Calculated properties

We ran HSE06 on r2SCAN geometries on an In atom (neighbours O at 2.01, 2.02, 2.12, 2.33 and 2.43 Å; nearest metal In at 3.14 Å; 3.89 Å from the defect) at interstitial H (charge +1; as a hydroxyl; nearest metals Ga at 2.3 Å, Ga at 2.6 Å, In at 2.8 Å, Zn at 2.9 Å and In at 3.0 Å) in amorphous InGaZnO4 cooled from the melt at 3 K/ps (remark: such values missed their lab check, which had only other elements; a learned potential made the glass; includes a lasting rearrangement of the glass; the sign means little, as η is near 1) and found that its quadrupole coupling C_Q of ¹¹⁵In is -327 MHz and its field-gradient asymmetry η is 0.96. We ran HSE06 on r2SCAN geometries on an In atom (bonded to 5 O at 2.06 to 2.24 Å) in amorphous indium gallium oxide with an atomic In:Ga ratio of 1:1 (melt-quench model no. 5, without defects) (remark: such values missed their lab check, which had only other elements; a learned potential made the glass) and found that its quadrupole coupling C_Q of ¹¹⁵In is 237 MHz. When an In atom (bonded to 6 O at 2.13 to 2.42 Å) in amorphous In-Ga-Zn oxide (In:Ga:Zn = 10:1:1) (defect-free, quenched sample 6) is calculated with r²SCAN (remark: such values missed their lab check, which had only other elements; a learned potential made the glass), the quadrupole coupling C_Q of ¹¹⁵In is -178 MHz and the field-gradient asymmetry η is 0.80. We ran HSE06 on r2SCAN geometries on an In atom (bonded to 4 O at 2.00 to 2.14 Å) in amorphous indium zinc oxide with an atomic In:Zn ratio of 2:1 (melt-quench model no. 7, without defects) (remark: such values missed their lab check, which had only other elements; a learned potential made the glass) and found that its quadrupole coupling C_Q of ¹¹⁵In is -375 MHz. We ran HSE06 on r2SCAN geometries on an In atom (bonded to 5 O; 3.19 Å from the defect) at interstitial H (charge +1; as a hydroxyl; nearest metals Zn at 2.4 Å, Zn at 2.6 Å, Zn at 2.6 Å, Zn at 2.8 Å and Zn at 2.9 Å) in amorphous indium zinc oxide with an atomic In:Zn ratio of 1:5 (remark: such values missed their lab check, which had only other elements; a learned potential made the glass; includes a lasting rearrangement of the glass) and found that its quadrupole coupling C_Q of ¹¹⁵In is -178 MHz. We ran r²SCAN on an In atom (bonded to 5 O; to 4 O without the defect; 3.26 Å from the defect) at an O vacancy (charge +2; the missing O was bonded to 1 In and 2 Ga; nearest metals In at 1.9 Å, Ga at 2.0 Å, Ga at 2.6 Å, Ga at 2.7 Å and In at 3.3 Å) in amorphous indium gallium oxide with an atomic In:Ga ratio of 1:5 (remark: such values missed their lab check, which had only other elements; a learned potential made the glass; includes a lasting rearrangement of the glass) and found that its quadrupole coupling C_Q of ¹¹⁵In is -241 MHz and its field-gradient asymmetry η is 0.65. We ran HSE06 on r2SCAN geometries on an In atom (with a share of the trapped electrons; neighbours O at 2.08, 2.17, 2.23 and 2.39 Å; nearest metal In at 2.96 Å; 3.98 Å from the defect) at an O vacancy holding one H (charge -1; as H on metal; the missing O was bonded to 4 Zn; nearest metals Zn at 1.8 Å, Zn at 1.9 Å, Zn at 2.1 Å, Zn at 2.1 Å and Ga at 3.5 Å) in a-InGaZnO (In:Ga:Zn = 5:1:6) (remark: such values missed their lab check, which had only other elements; a learned potential made the glass; it may ionize in a larger cell; metals trap two of the electrons, and in HSE06 such forms are almost never as stable as charge +1) and found that its quadrupole coupling C_Q of ¹¹⁵In is -297 MHz and its field-gradient asymmetry η is 0.31. We ran r²SCAN on an In atom (bonded to 6 O at 2.05 to 2.54 Å) in amorphous In-Ga oxide (In:Ga = 2:1) (defect-free, quenched sample 3) (remark: such values missed their lab check, which had only other elements; a learned potential made the glass) and found that its quadrupole coupling C_Q of ¹¹⁵In is -234 MHz and its field-gradient asymmetry η is 0.58. We ran HSE06 on r2SCAN geometries on an In atom (bonded to 4 O at 2.05 to 2.23 Å) in amorphous indium zinc oxide with an atomic In:Zn ratio of 1:2 (melt-quench model no. 5, without defects) (remark: such values missed their lab check, which had only other elements; a learned potential made the glass) and found that its quadrupole coupling C_Q of ¹¹⁵In is 272 MHz. When an In atom (bonded to 5 O; to 4 O without the defect; 3.38 Å from the defect) at an O vacancy holding two H (charge 0; as two H on metals; the missing O was bonded to 3 In and 1 Zn; nearest metals In at 2.0 Å, In at 2.1 Å, Zn at 2.5 Å, In at 2.6 Å and Zn at 3.2 Å) in a-InGaZnO (In:Ga:Zn = 2:1:3) is calculated with HSE06 on r2SCAN geometries (remark: such values missed their lab check, which had only other elements; a learned potential made the glass), the quadrupole coupling C_Q of ¹¹⁵In is -214 MHz. We ran HSE06 on r2SCAN geometries on an In atom (bonded to 6 O; to 5 O without the defect; 3.61 Å from the defect) at an O vacancy (charge +2; the missing O was bonded to 3 In and 1 Zn; nearest metals Zn at 1.3 Å, In at 2.3 Å, In at 2.4 Å, In at 2.9 Å and Zn at 3.2 Å) in amorphous indium zinc oxide with an atomic In:Zn ratio of 5:1 (remark: such values missed their lab check, which had only other elements; a learned potential made the glass; includes a lasting rearrangement of the glass) and found that its quadrupole coupling C_Q of ¹¹⁵In is -216 MHz. When an In atom (with a share of the trapped electrons; neighbours O at 2.10, 2.15 and 2.24 Å; nearest metal In at 2.95 Å; 3.26 Å from the defect) at interstitial H (charge -1; as a hydroxyl; nearest metals Ga at 2.3 Å, In at 2.7 Å, In at 2.8 Å, In at 2.9 Å and In at 3.1 Å) in amorphous In-Ga oxide (In:Ga = 3:1) is calculated with LAK on r2SCAN geometries (remark: such values missed their lab check, which had only other elements; a learned potential made the glass; metals trap two of the electrons, and in HSE06 such forms are almost never as stable as charge +1; includes a lasting rearrangement of the glass), the quadrupole coupling C_Q of ¹¹⁵In is -290 MHz and the field-gradient asymmetry η is 0.80. When an In atom (bonded to 5 O; to 6 O without the defect; 2.57 Å from the defect) at an O vacancy holding two H (charge +2; as one H on metal and a hydroxyl; the missing O was bonded to 4 In; nearest metals In at 2.1 Å, In at 2.3 Å, In at 2.5 Å, In at 2.6 Å and Ga at 3.3 Å) in a-InGaZnO (In:Ga:Zn = 4:1:1) is calculated with HSE06 on r2SCAN geometries (remark: such values missed their lab check, which had only other elements; a learned potential made the glass), the quadrupole coupling C_Q of ¹¹⁵In is -304 MHz. We ran r²SCAN on an In atom (bonded to 6 O; 3.90 Å from the defect) at an O vacancy holding one H (charge -1; as H on metal; the missing O was bonded to 3 Ga; nearest metals Ga at 1.6 Å, In at 2.2 Å, Ga at 2.3 Å, Ga at 2.9 Å and Ga at 3.4 Å) in amorphous indium gallium oxide with an atomic In:Ga ratio of 1:2 (remark: such values missed their lab check, which had only other elements; a learned potential made the glass; metals trap two of the electrons, and in HSE06 such forms are almost never as stable as charge +1) and found that its quadrupole coupling C_Q of ¹¹⁵In is -143 MHz and its field-gradient asymmetry η is 0.55. When an In atom (bonded to 6 O; 2.83 Å from the defect) at interstitial H (charge -1; as a hydroxyl; nearest metals In at 2.6 Å, In at 2.7 Å, In at 2.8 Å, In at 2.8 Å and In at 2.9 Å) in a-In2O3 is calculated with HSE06 on r2SCAN geometries (remark: such values missed their lab check, which had only other elements; a learned potential made the glass; metals trap two of the electrons, and in HSE06 such forms are almost never as stable as charge +1; includes a lasting rearrangement of the glass), the quadrupole coupling C_Q of ¹¹⁵In is -297 MHz. We ran HSE06 on r2SCAN geometries on an In atom (bonded to 6 O; 3.55 Å from the defect) at an O vacancy holding two H (charge 0; as two H on metals; the missing O was bonded to 2 In and 2 Zn; nearest metals Zn at 2.0 Å, In at 2.1 Å, Zn at 2.5 Å, In at 2.7 Å and In at 3.4 Å) in amorphous indium zinc oxide with an atomic In:Zn ratio of 1:1 (remark: such values missed their lab check, which had only other elements; a learned potential made the glass; the structure isn't a minimum in HSE06) and found that its quadrupole coupling C_Q of ¹¹⁵In is -112 MHz.